1. adlayer of atomic Si on Si-terminated tetragonal WSi2(112), surface cell area 1.24 nm²: rev-vdW-DF2 (remark: not checked against measurements; the surface itself rearranges) E<sub>form</sub> per adsorbate (mean, 7.2 nm⁻², reference states SiH<sub>4</sub>(g), H<sub>2</sub>(g)) -0.13 eV, E<sub>form</sub> per adsorbate (mean, 14.5 nm⁻², reference states SiH<sub>4</sub>(g), H<sub>2</sub>(g)) -0.06 eV, E<sub>form</sub> per adsorbate (mean, 16.9 nm⁻², reference states SiH<sub>4</sub>(g), H<sub>2</sub>(g)) -0.01 eV
2. monoclinic ZrO<sub>2</sub> (P2<sub>1</sub>/c, No. 14), interstitial germanium diffusion, path: the lowest for long-range travel within one plane, charge +4: hybrid DFT (HSE06) (remark: a rival form or path lies close; not checked against measurements) lowest principal value of the migration dipole tensor, P<sub>saddle</sub> − ⟨P<sub>ground</sub>⟩ with the ground state averaged over its orientations (positive when it dilates the lattice) -15.3 eV, middle eigenvalue of ΔP = P<sub>saddle</sub> − ⟨P<sub>ground</sub> state⟩, with ⟨ ⟩ the average over orientations (positive for lattice expansion) 8.7 eV, ΔP<sub>max</sub>, largest principal elastic dipole of the transition state after subtracting the orientation-averaged ground-state dipole (positive for dilatation of the crystal) 18.6 eV
3. gas-phase dissociative electron attachment e⁻ + SiMe2(vinyl) → SiMe2 + C2H3⁻: ωB97M-V//ωB97X-D3(BJ) (remark: not checked against measurements) thermodynamic energy threshold E<sub>thr</sub> at 0 K 2.29 eV
4. gaseous Ru(EtCp)Et(CO)⁻, doublet, rearranged, anion of: carbonyl(ethyl)(ethylcyclopentadienyl)ruthenium: ωB97X-D3(BJ) zero-point energy 5.780 eV
5. hydroxyl-covered (0001) face of alpha-Al<sub>2</sub>O<sub>3</sub> bearing 15.3 bridged OH groups per square nanometre, F atom (bonded to Mo; accepting an H bond from O; one of 5 alike) of intact adsorbed MoF6, θ = 0.73 nm⁻²: HSE06 ΔSCF on r2SCAN+rVV10 geometries (remark: its lab check passed, but had no case like this; a bond of the surface opens; less sure, as electrons probably drifted into a level that the hole pulls down) fluorine 1s ionisation energy referred to the adsorbate-free surface's vacuum level after calibration against a single measured line 688.93 eV
6. the gas-phase dissociative electron attachment e⁻ + CCl2I → CClI⁻ + Cl: ωB97M-V//ωB97X-D3(BJ) (remark: not checked against measurements) thermodynamic energy threshold E<sub>thr</sub> at 0 K 1.11 eV
7. CH<sub>3</sub>C(O)CHC(CH<sub>2</sub>)O* → CH<sub>2</sub>C(O)CHC(CH<sub>2</sub>)O* + H* on Ru(10-11): harmonic transition-state theory on r2SCAN+rVV10//rev-vdW-DF2 (remark: the same calculation in rev-vdW-DF2 missed its lab check on barriers) log10 of the forward rate constant in s⁻¹ at 200 °C 11.9, log10 of the forward rate constant in s⁻¹ at 300 °C 12.0, log10 of the forward rate constant in s⁻¹ at 400 °C 12.1, log10(k<sub>rev</sub>/s⁻¹) at 300 °C, per site at unit coverages 5.9
8. gas-phase reaction MoOCl4 → MoOCl3 + Cl: ωB97M(2)//PBE0-D3(BJ) enthalpy of reaction at 298 K 202.8 kJ/mol
9. SiHF* → SiF* + H* on Ir(211): harmonic transition-state theory on r2SCAN+rVV10//rev-vdW-DF2 (remark: the same calculation in rev-vdW-DF2 missed its lab check on barriers; the saddle is mainly another motion than the bond's breaking) log10 of the forward rate constant in s⁻¹ at 200 °C 12.4, log10 of the forward rate constant in s⁻¹ at 300 °C 12.4, log10 of the forward rate constant in s⁻¹ at 400 °C 12.4, log10(k<sub>rev</sub>/s⁻¹) at 300 °C, per site at unit coverages -4.3
10. CO_ads on nickel (111): rev-vdW-DF2 d(C_ads–Ni_surf), shortest 1.94 Å, carbon–oxygen bond length in the adsorbate 1.19 Å
11. a-InGaZnO (In:Ga:Zn = 1:3:6), In atom (bonded to 5 O at 2.08 to 2.19 Å), pristine structure from quench run 2: DFT (r2SCAN) (remark: such values missed their lab check, which had only other elements; a learned potential made the glass) C_Q(¹¹⁵In) 154 MHz, quadrupole asymmetry parameter η 0.35
12. cleavage of the Ge–Ge bond in the Ge cluster model GeH(OH)<sub>2</sub>-GeH<sub>3</sub> by aqueous OH⁻, associative pathway, 3 additional explicit waters, etchant concentration 1 mol/L: PBE0-D3(BJ)/SMD//B3LYP-D4 (remark: this method missed its lab check; ωB97M-V's barriers for Ge and SiGe are far above those from measured etch rates) ΔG‡ at 25 °C (maximum rise in G from the reactants or any prior minimum) 71.9 kJ/mol, base-10 logarithm of the per-bond Eyring rate in s⁻¹ at 25 °C and an etchant concentration of 1 mol L⁻¹ 0.2
13. InGaZnO<sub>4</sub> (P2/m, No. 10), P<sub>O</sub> defect, with an ordered cation distribution, O site with local environment 3 In + 1 Zn, mean neighbour distance 2.12 Å, net spin moment 0 μB when the charge is +7 and 1 μB when it is +6, in a metastable geometry when it is +7: hybrid DFT (HSE06) (remark: it has rearranged away from the named sites; one charge is never the lowest (negative U); an unsure charge correction; such values missed their lab check) Franck–Condon energy E<sub>FC</sub> in final charge state +7, from the ground-state geometry of initial charge state +6 1.36 eV
14. amorphous indium gallium oxide with an atomic In:Ga ratio of 2:1, O atom (bonded to 3 In and 1 Ga at 1.93 to 2.29 Å) (the higher in coupling of 2 such), pristine structure from quench run 2: DFT (r2SCAN) (remark: such values missed their lab check; a learned potential made the glass) C_Q (e²qQ/h) of ¹⁷O 1.90 MHz, quadrupole asymmetry parameter η 0.81
15. oxo-transfer reaction Co(CO)3 + N2O → CoO(CO)3 + N2 in the gas phase: CCSD(T)//ωB97X-D3(BJ) (remark: the same calculation in ωB97M-V missed its lab check on activation energies; a lower saddle may exist; its basis overbinds saddles with such heavy atoms, so the barrier is probably too low) transition-state enthalpy relative to the free reactants at 298 K for the quartet pathway 139.4 kJ/mol
16. a-InGaZnO (In:Ga:Zn = 1:3:2), Zn atom (bonded to 5 O; 2.42 Å from the defect) at interstitial H (charge -1; as a hydroxyl; nearest metals Zn at 2.4 Å, In at 2.7 Å, Ga at 2.7 Å, Zn at 2.7 Å and In at 2.8 Å): HSE06 on r2SCAN geometries (remark: such values missed their lab check; a learned potential made the glass; metals trap two of the electrons, and in HSE06 such forms are almost never as stable as charge +1; includes a lasting rearrangement of the glass) ⁶⁷Zn quadrupolar coupling constant C_Q 18.6 MHz
17. gaseous TaO, name: tantalum monoxide: r2SCAN-D4//ωB97X-D3(BJ) (remark: not checked against measurements) IE_v 7.79 eV, ionization energy (adiabatic) 7.77 eV
18. diamond cubic Si (Fd-3m), Ge on Si's site next to Se on Si's site, charge +2: DFT (r2SCAN) (remark: such values missed their lab check; one k-point can split like atoms by about 0.3 eV; the frozen core may make Si's shifts 10 to 20% too large) initial-state E<sub>B</sub>(defective) − E<sub>B</sub>(pristine) for Si 2p, averaged over 3 atoms 3.0 Å from the defect center 0.70 eV, initial-state E<sub>B</sub>(defective) − E<sub>B</sub>(pristine) for Si 2p, averaged over 3 atoms 3.2 Å from the defect center 1.47 eV, initial-state E<sub>B</sub>(defective) − E<sub>B</sub>(pristine) for Si 2p, averaged over 4 atoms 4.1 Å from the defect center 0.63 eV, initial-state E<sub>B</sub>(defective) − E<sub>B</sub>(pristine) for Si 2p, averaged over 3 atoms 4.8 Å from the defect center 0.48 eV, initial-state E<sub>B</sub>(defective) − E<sub>B</sub>(pristine) for Si 2p, averaged over 3 atoms 5.0 Å from the defect center 0.60 eV
19. low-cristobalite SiO<sub>2</sub>(101) with 4.9 single silanol groups per square nanometre, reaction O-H* + AlCl3 → O-AlCl2* + HCl (first ligand exchange), 1.63 nm² surface cell: ωB97M-V//r2SCAN+rVV10 (remark: r2SCAN+rVV10 missed its lab check on barriers; a lower path may exist) activation energy with respect to the adsorbed reactant 0.58 eV, relative energy of the transition state (zero = separated reactants) -1.10 eV, reverse reaction barrier relative to the adsorbed product state 0.54 eV, energetic span of the reaction path, desorption included (largest rise from any state to a later one) 0.67 eV
20. unimolecular gas-phase decomposition of BH(NH<sub>3</sub>) to BH + NH<sub>3</sub>: ωB97M-V//ωB97X-D3(BJ) (remark: not checked against measurements; a ground state's spin is unsure) 0 K bond dissociation energy 0.67 eV
21. Sn-doped antipolar orthorhombic Pbca ZrO<sub>2</sub> with 25% of the cation sites occupied by Sn, cell and ions relaxed to zero stress, single Zr<sub>24</sub>Sn<sub>8</sub>O<sub>64</sub> SQS cell: DFT (r2SCAN) (remark: not checked against measurements) total energy relative to the ferroelectric orthorhombic phase (Pca21) 10.6 meV per formula unit
22. clean (110) surface of tungsten, (cyclopentadienyl)tris(dimethylamido)hafnium adsorbed on a full inhibitor layer of acetylacetone (enol) (bound by Hacac → C5H7O2* + ½ H2; 2.7 per nm²), less one molecule per cell,, 1.48 nm² supercell: transition-state theory on rev-vdW-DF2//r2SCAN+rVV10 (remark: not checked against measurements; with estimated vibrations) k<sub>B</sub> T² d ln k<sub>des</sub>/dT for molecular desorption at 250 °C 1.92 eV, log10(k<sub>des</sub>/s⁻¹) for molecular desorption at 150 °C 1.1, log10(k<sub>des</sub>/s⁻¹) for molecular desorption at 250 °C 5.5, log10(k<sub>des</sub>/s⁻¹) for molecular desorption at 350 °C 8.4
23. scission of chemisorbed OH into adsorbed H and O on C54-TiSi<sub>2</sub>(111) terminated by Si: harmonic transition-state theory on rev-vdW-DF2 (remark: this method missed its lab check on barriers) log10 of the forward rate constant in s⁻¹ at 200 °C 7.0, log10 of the forward rate constant in s⁻¹ at 300 °C 8.0, log10 of the forward rate constant in s⁻¹ at 400 °C 8.8, log10(k<sub>rev</sub>/s⁻¹) at 300 °C, per site at unit coverages 2.8
24. conversion of adsorbed CCHCHCHC and adsorbed oxygen into adsorbed CCHCHCC and adsorbed OH on Mo(110): RPBE//rev-vdW-DF2 transition-state energy relative to the separately adsorbed reactants 1.85 eV